First-principles data

hexagonal MoTa5N6 (P-6, hexagonal) by HSE06 → density of states within about 0.4 eV of the Fermi level 0.225 states/eV per atom
rhombohedral Ru3CrNb2 (R-3m, rhombohedral) by SCAN+rVV10 → density of states within about 0.4 eV of the Fermi level 0.982 states/eV per atom
trigonal Al8Cu2MoW (P312, trigonal), neutral interstitial B, supercell size: 36 atoms by TM → density of states within about 0.4 eV of the Fermi level 0.488 states/eV per atom
orthorhombic Al6Ni5Ru (Cmmm, orthorhombic) by r2SCAN → density of states within about 0.4 eV of the Fermi level 0.446 states/eV per atom
orthorhombic Ga9Ag3Au11InLa6 (C222, orthorhombic) by SCAN+rVV10 → density of states within about 0.4 eV of the Fermi level 0.497 states/eV per atom
tetragonal Ni3PtZr2Si4 (P-4m2, tetragonal), neutral antisite Zr on the Si sublattice (site 2 of 3), supercell size: 40 atoms by r2SCAN+rVV10 → density of states within about 0.4 eV of the Fermi level 0.467 states/eV per atom
orthorhombic InZn7Ca2 (C222, orthorhombic), substitutional Li on the Zn site (site 3 of 5), substituted fraction x = 1/21 by HSE12s → density of states within about 0.4 eV of the Fermi level 0.379 states/eV per atom
tetragonal CuZr2Hf (P4/mmm, tetragonal), substitutional vanadium on the Hf site, substituted fraction x = 1/8 by r2SCAN+D3(BJ)-ATM → density of states within about 0.4 eV of the Fermi level 0.866 states/eV per atom